Calculated properties

## α-Al2O3 [R-3c], C on Al's site next to F on O's site, charge +3, spin 1/2, about C1 symmetry, nucleus: O with 4 Al at 1.87 to 2.06 Å, 2.43 Å from the atom with the most spin
DD-PBE0 on HSE06 geometries results
remark: the sign means little, as η is near 1
quadrupole coupling eQVzz/h of ¹⁷O: 0.95 MHz

## monoclinic ZrO2 [P21/c, no. 14], substitutional Sc on the Zr site complexed with substitutional Al on the Zr site, charge -1, spin 1/2, about C1 symmetry, nucleus: O with 1 Al at 1.86 Å and 2 Zr at 2.04 to 2.16 Å, 2.66 Å from the atom with the most spin
r2SCAN on HSE06 geometries results
remark: this charge is never the stable one
quadrupole coupling eQVzz/h of ¹⁷O: -0.78 MHz
net spin on the atom (in its Voronoi cell): 0.046 electrons